Simulation summary

At the Stillinger-Weber (force field) level, ordered Hg0.5Cd0.5Se (Cm) (remark: without LO-TO splitting) shows a highest-frequency Γ mode without LO–TO splitting of 247 1/cm.
At the PBEsol level, In2GeTe (I-42d) (+1.6% biaxial strain in the (001) plane, other dimensions held) (remark: without LO-TO splitting) shows a highest-frequency Γ mode without LO–TO splitting of 228 1/cm.
At the PBEsol level, Mg4Cu4As3P (I4mm) (remark: without LO-TO splitting) shows a highest-frequency Γ mode without LO–TO splitting of 293 1/cm.
At the SevenNet-0 (machine-learned potential) level, SrPdZn4 (F-43m) (remark: without LO-TO splitting) shows a highest-frequency Γ mode without LO–TO splitting of 226 1/cm.
At the MACE-MPA-0 (machine-learned potential) level, Cu3Ir4Si2 (P-3m1) (remark: without LO-TO splitting) shows a highest-frequency Γ mode without LO–TO splitting of 296 1/cm.
At the r2SCAN level, NaAg3HfS4 (P-43m) (remark: without LO-TO splitting) shows a highest-frequency Γ mode without LO–TO splitting of 368 1/cm.
At the r2SCAN level, lutetium orthotantalate (P2/c) (remark: without LO-TO splitting) shows a highest-frequency Γ mode without LO–TO splitting of 821 1/cm.
According to r2SCAN, SrCoO6Br (P312) (+1% uniaxial strain along [0001]) (remark: without LO-TO splitting) has a highest-frequency Γ mode without LO–TO splitting of 707 1/cm.
According to PBEsol, TiNbRu3Al (Amm2) (remark: without LO-TO splitting) has a highest-frequency Γ mode without LO–TO splitting of 329 1/cm.
At the PBEsol level, RbK2LaBr6 (R3) (remark: without LO-TO splitting) shows a highest-frequency Γ mode without LO–TO splitting of 161 1/cm.
At the rev-vdW-DF2 level, PdCuAl2 (P4/mmm) (remark: without LO-TO splitting) shows a highest-frequency Γ mode without LO–TO splitting of 301 1/cm.
At the MACE-MPA-0 (machine-learned potential) level, Rh3PtGa2 (P2/m) (remark: without LO-TO splitting) shows a highest-frequency Γ mode without LO–TO splitting of 222 1/cm.
According to PBEsol, Mg4GeSn (R-3m) (remark: without LO-TO splitting) has a highest-frequency Γ mode without LO–TO splitting of 252 1/cm.
According to PBEsol, Ba2PdAgC (P4/mmm) (remark: without LO-TO splitting) has a highest-frequency Γ mode without LO–TO splitting of 722 1/cm.
According to PET-MAD-S 1.6 (machine-learned potential), ZrPdSn (F-43m) (remark: without LO-TO splitting) has a highest-frequency Γ mode without LO–TO splitting of 200 1/cm.
According to HSE06, Ti2GaN (R-3m) (at 20 GPa) (remark: without LO-TO splitting) has a highest-frequency Γ mode without LO–TO splitting of 687 1/cm.
According to SevenNet-0 (machine-learned potential), Ag2TaNb5O16 (P1) (remark: without LO-TO splitting) has a highest-frequency Γ mode without LO–TO splitting of 852 1/cm.
At the PBEsol level, Mg2RuH6 (Fm-3m) (remark: without LO-TO splitting) shows a highest-frequency Γ mode without LO–TO splitting of 1989 1/cm.
At the PET-MAD-S 1.6 (machine-learned potential) level, TaV2Mo3 (Cmmm) (remark: without LO-TO splitting) shows a highest-frequency Γ mode without LO–TO splitting of 248 1/cm.
According to r2SCAN, Nb2Ni3RhAl6 (I4mm) (at 10 GPa) (remark: without LO-TO splitting) has a highest-frequency Γ mode without LO–TO splitting of 401 1/cm.
At the r2SCAN level, In2Al5As5Bi2 (R3m) (remark: without LO-TO splitting) shows a highest-frequency Γ mode without LO–TO splitting of 374 1/cm.
At the PBEsol level, Al3N2P (P3m1) (remark: without LO-TO splitting) shows a highest-frequency Γ mode without LO–TO splitting of 698 1/cm.
According to r2SCAN, GaB2Sb3 (P3m1) (remark: without LO-TO splitting) has a highest-frequency Γ mode without LO–TO splitting of 580 1/cm.
At the PBEsol level, YPO2S (P3m1) (remark: without LO-TO splitting) shows a highest-frequency Γ mode without LO–TO splitting of 715 1/cm.
At the r2SCAN level, ordered Sc0.5Al0.5N (P2/m) (remark: without LO-TO splitting) shows a highest-frequency Γ mode without LO–TO splitting of 776 1/cm.
At the PBEsol level, MgZnPbSnS4 (P2/m) (+2.4% uniaxial strain along [010]) (remark: without LO-TO splitting) shows a highest-frequency Γ mode without LO–TO splitting of 258 1/cm.
According to AM05, ordered Rb0.5Cs0.5O3 (Cmmm) (remark: without LO-TO splitting) has a highest-frequency Γ mode without LO–TO splitting of 1344 1/cm.
According to PET-OMat-S (machine-learned potential), HfZrMoRh (P4mm) (at 3 GPa) (remark: without LO-TO splitting) has a highest-frequency Γ mode without LO–TO splitting of 211 1/cm.
At the HSE06 level, SrPtO3 (P6_3mc) (remark: without LO-TO splitting) shows a highest-frequency Γ mode without LO–TO splitting of 673 1/cm.
At the PBEsol level, MgCdSTe (P3m1) (-0.5% uniaxial strain along [0001]) (remark: without LO-TO splitting) shows a highest-frequency Γ mode without LO–TO splitting of 345 1/cm.
According to r2SCAN, LiThNSe (R-3m) (+6.75% shear strain between [11-20] and [1-100]) (remark: without LO-TO splitting) has a highest-frequency Γ mode without LO–TO splitting of 568 1/cm.
At the MACE-MPA-0 (machine-learned potential) level, Al4AsSb3 (R3m) (remark: without LO-TO splitting) shows a highest-frequency Γ mode without LO–TO splitting of 320 1/cm.